| formula | space group | system | method | remark | result |
|---|---|---|---|---|---|
| RuNO$_{2}$F$_{6}$ | Cmmm | under an applied pressure of 6 GPa | rVV10 | doubtful: it relaxed to a cell whose proportions differ from the given one's by over 8%; without LO-TO splitting | highest zone-center phonon 2328 cm-1 |
| K2NaCaF6 | Fm-3m | at 6 GPa | PBEsol | - | volume 15 Å³/atom |
| InAlS3 | R3c | -3% uniaxial strain along [0001] | PBEsol | without LO-TO splitting | highest zone-center phonon 379 cm-1 |
| ZnSiN2 | I-42d | +2.4% biaxial strain in the (001) plane, other dimensions held | BEEF-vdW | - | energy relative to the unstrained cell 15.03 meV/atom; mean in-plane stress, positive in tension 9.182 GPa |
| Sn$_{2}$VI$_{6}$ | C2/m | - | PBEsol+DMFT | - | largest lasting moment of a d shell in the paramagnet 3.005 μB; largest instantaneous moment of a d shell 3.086 μB |
| GaAl3BAs5 | R3m | -1.5% biaxial strain in the (0001) plane | PBEsol | without LO-TO splitting | highest zone-center phonon 634 cm-1 |
| post-perovskite SnCaO$_{3}$ | - | - | r²SCAN | - | elastic Debye temperature 540.0 K |
| BBr$_{3}$ | P6$_{3}$/m | under an applied pressure of 3 GPa | HSE06+BSE | - | binding energy of the lowest direct exciton 1.740 eV; energy of the lowest bright exciton 4.275 eV; refractive index at 589 nm with excitons 2.074 |
| Al$_{2}$In$_{4}$AsSb$_{5}$ | P3m1 | - | r²SCAN | - | formation energy -0.3 eV/atom |
| BC8 Si | - | uniaxial strain ∥ [001]: -1.5% | MACE-MPA-0 (machine-learned potential) | - | energy relative to the unstrained cell 1.412 meV/atom; uniaxial stress, positive in tension -1.609 GPa |
| Ga$_{3}$AlZn$_{4}$P$_{4}$O$_{4}$ | P1 | - | MACE-MPA-0 (machine-learned potential) | - | volume 16 Å³/atom |
| MgIn2HfO6 | R3 | -3% uniaxial strain along [11-20] | PBEsol | without LO-TO splitting | highest zone-center phonon 664 cm-1 |